DFT results

sodium beryllium arsenide (NaBeAs) (space group P6$_{3}$/mmc), (11-20) slab, film 9.6 angstroms in thickness
functional: SCAN
ionization potential: 4.76 eV

SnGeBi$_{4}$Te$_{8}$ (space group Cm)
functional: PBEsol+D3(BJ)
remark: doubtful: it includes the strain energy of another functional's geometry
energy of formation: -0.21 eV per atom

LaAsO$_{4}$ (space group I4$_{1}$/amd)
functional: MACE-MPA-0 (machine-learned potential)
bulk modulus: 110 GPa

Ru2NiSi6 (space group Immm), (100) surface, 3.9 Å film
functional: PBEsol
density of states within about 0.2 eV of the Fermi level: 0.357 states/eV per atom